According to r²SCAN+rVV10, the (111) surface of LaBN2 (Cmc21) has an E$_{surf}$ of 1.28 J/m2. According to an independent-particle absorption spectrum (r²SCAN+rVV10, shifted to HSE06's gap), orthorhombic BaIn$_{4}$Te$_{7}$ (No. 31) has a calculated absorption onset relative to the band gap of 0.19 eV.